Calculated properties

WMo2Ge3Si3 (Cm), Mn substituting for Mo (next to 6 Ge and 4 Si), 1 in 6 | hybrid DFT (HSE06) (remark: doubtful) | substitution energy: 2.2 eV
W3Mo2 (Fmmm) | SevenNet-l3i5 (machine-learned potential) | volume: 16 Å³/atom
In5GaP4As2 (P3m1), neutral As_i center, 36-atom cell | hybrid DFT (HSE06) (remark: doubtful) | net spin moment of the cell: 0.000 μB | largest spin moment on one atom: 0.000 μB
Mg2PtPd intermetallic (Cmmm), Au_Pt center, 25% Au | hybrid DFT (HSE06) | density of states within about 0.4 eV of the Fermi level: 0.215 states/eV per atom
zirconium tantalum silicide Zr2Ta3Si4 (P21/c), neutral v_Ta center (14-fold site), 36-atom cell, from the pure elements | r²SCAN+rVV10 | formation energy: 3.4 eV
CaAg4P2 (P42/mnm), (001) surface, 10.2 Å film | optB88-vdW (remark: doubtful: it includes the strain energy of another functional's geometry) | surface energy: 1.0 J/m2
sodium barium arsenide Na4BaAs2 (R-3m), neutral v_As center, 28-atom cell | DFT (r2SCAN) | net spin moment of the cell: 1 μB | largest spin moment on one atom: 0.037 μB
Mg2ScAu4Al (R-3m), neutral Sc vacancy, 32-atom cell, from the pure elements | r²SCAN+SOC (remark: doubtful: it includes the strain energy of another functional's geometry) | formation energy: 2.6 eV
silver zinc gallium selenide AgZnGaSe3 (Cm), (010) facet, 6.0 Å film | hybrid DFT (HSE06) | surface energy: 0.3 J/m2
MoSCl3 (P-1) | r²SCAN+rVV10 | largest spin moment on one atom: 0.762 μB
Ga2Te5 (C2/m) | DFT (LDA) (remark: doubtful: the gap is so narrow that the bands may be inverted) | electron effective mass: 0.37 m_e
Mg3Hf3Zr (P63/m) | N12 | density of states within about 0.4 eV of the Fermi level: 0.876 states/eV per atom
V5CoPt4 intermetallic (P4/mmm) | hybrid DFT (HSE06) | density of states within about 0.2 eV of the Fermi level: 0.569 states/eV per atom
Co2Ga2Ge (P-3m1) | DFT (r2SCAN) | lattice constant a: 3.953 Å | lattice constant c: 4.909 Å
Ni3AgAl4 intermetallic (P4/mmm) | DFT (PBEsol) | formation energy: -0.5 eV/atom
In6NP4As (R3) | PET-OMAD-S (machine-learned potential) | volume: 24 Å³/atom
cesium samarium sulfide CsSmS2 (R-3m) | HSE12s | calculated band gap: 0.0 eV
gold thallium bromide AuTlBr4 (C2/m), nanosheet, 4 layers | SG4 | ionization potential: 6.5 eV
NpAs2 (P4/nmm), (100) surface, 7.8 Å film | PBEsol+SOC | magnetic moment: 0.9 μB/atom
Ba4CaAg (P4/mmm), (110) surface, 5.8 Å film | DFT (r2SCAN) | mean distance to the nearest neighbour: 3.663 Å | distance between the film's outermost nuclei: 3.262 Å | shortest distance between two atoms: 3.276 Å
Ba2Sn2S5O (I4/mmm) | DFT (PBEsol) | volume: 23 Å³/atom
A15 V3Sn, Cr_Sn center, 1 in 8 | DFT (PBEsol) | density of states within about 0.4 eV of the Fermi level: 1.253 states/eV per atom
Mg4Zn3 intermetallic (P63/m), (0001) facet, 9.2 Å film | r²SCAN+D3(BJ)-ATM | surface energy: 0.8 J/m2
iron cobalt hafnium silicide FeCoHfSi2 (I-4m2) | DFT (r2SCAN) | density of states within about 0.4 eV of the Fermi level: 0.453 states/eV per atom